According to DFT (PBE), corundum-type rhodium(III) oxide has a hole effective mass (harmonic mean over directions) of 2.256 mₑ.
According to DFT (PBEsol), SnGa4Se7 [Pc] (-1% uniaxial strain along [001]) (remark: doubtful) has a hole effective mass (harmonic mean over directions) of 1.476 mₑ.